Computed values

orthorhombic K$_2$AuVSe$_4$ in Fddd by r²SCAN+rVV10 → quadrupole coupling size (V) 1.33 MHz, highest NQR line (V) 0.274 MHz, field gradient Vzz (Se) 15.4 ×10²¹ V/m², field gradient's asymmetry (Se) 0.78
ScInCl4 in Pbcn by r²SCAN+rVV10 → quadrupole coupling size (In) 67.1 MHz, highest NQR line (In) 10.7 MHz
orthorhombic YAgHfS$_4$ in Imma by r2SCAN → quadrupole coupling size (Hf) 740 MHz, highest NQR line (Hf) 158 MHz
MnCrS4 in P2/m by r²SCAN+rVV10 → quadrupole coupling size (Cr) 2.54 MHz, highest NQR line (Cr) 1.36 MHz
tetragonal Ba$_2$SbO$_2$Se$_2$ in I4/mmm by r2SCAN → quadrupole coupling size (Sb) 221 MHz, highest NQR line (Sb) 66.3 MHz, field gradient Vzz (O) 12.8 ×10²¹ V/m², field gradient's asymmetry (O) 0.13, quadrupole coupling size (O) 7.95 MHz, highest NQR line (O) 2.38 MHz
La2Pt4Ga3Sb in P-4m2 by r2SCAN → quadrupole coupling size (Sb) 154 MHz, highest NQR line (Sb) 46.3 MHz
La2ScPd3Al4 in P-4m2 by r2SCAN → quadrupole coupling size (Sc) 4.27 MHz, highest NQR line (Sc) 0.916 MHz
ZrV2Ga2 in I4/mmm by r2SCAN → quadrupole coupling size (V) 0.670 MHz, highest NQR line (V) 0.144 MHz, field gradient Vzz (Ga) -2.61 ×10²¹ V/m², field gradient's asymmetry (Ga) 0.00, quadrupole coupling size (Ga) 10.8 MHz, highest NQR line (Ga) 5.39 MHz
tetragonal BiCu$_2$AlS$_4$ in I$\bar{4}$2m by r2SCAN → quadrupole coupling size (Cu) 2.24 MHz, highest NQR line (Cu) 1.12 MHz, field gradient Vzz (Al) -1.01 ×10²¹ V/m², field gradient's asymmetry (Al) 0.00, quadrupole coupling size (Al) 3.57 MHz, highest NQR line (Al) 1.07 MHz
SrCo2Si in R-3m by r2SCAN → quadrupole coupling size (Co) 44.7 MHz, highest NQR line (Co) 9.58 MHz, field gradient Vzz (Si) 5.27 ×10²¹ V/m², field gradient's asymmetry (Si) 0.00
orthorhombic Fr$_2$LiInAs$_2$ in Ibam by r²SCAN+rVV10 → quadrupole coupling size (As) 96.0 MHz, highest NQR line (As) 48.1 MHz
tetragonal BaZn$_2$GaGe in I4mm by r2SCAN → quadrupole coupling size (Zn) 8.81 MHz, highest NQR line (Zn) 2.64 MHz, field gradient Vzz (Ga) 2.04 ×10²¹ V/m², field gradient's asymmetry (Ga) 0.00, quadrupole coupling size (Ga) 8.43 MHz, highest NQR line (Ga) 4.21 MHz